{"formula": "cesium lithium uranium telluride CsLiUTe3", "sg": "Cmcm, no. 63", "xc": "HSE06 hybrid DFT", "calculated band-gap energy [eV]": 1.51}
{"formula": "ordered VTe0.5Se1.5", "sg": "Pm, no. 6", "xc": "HSE06 hybrid DFT", "calculated band-gap energy [eV]": 0.00}
{"formula": "gold gallium silicide Au8GaSi2", "sg": "C2/m, no. 12", "xc": "r2SCAN meta-GGA", "calculated band-gap energy [eV]": 0.00}
{"formula": "C7H7CuNO6", "sg": "C2/c, no. 15", "xc": "HSE06 hybrid DFT", "calculated band-gap energy [eV]": 4.21}
{"formula": "intermetallic Ta6NiGa2", "sg": "P-62m, no. 189", "xc": "r2SCAN meta-GGA", "calculated band-gap energy [eV]": 0.00}
{"formula": "RbCuCl4", "sg": "P21/c", "xc": "HSE06 hybrid DFT", "calculated band-gap energy [eV]": 1.90}
{"formula": "strontium europium tantalum oxide Sr2EuTaO6", "sg": "R-3, no. 148", "xc": "r2SCAN meta-GGA", "calculated band-gap energy [eV]": 0.70}
{"formula": "Ba2OIF", "sg": "Cmme, no. 67", "xc": "HSE06 hybrid DFT", "calculated band-gap energy [eV]": 4.73}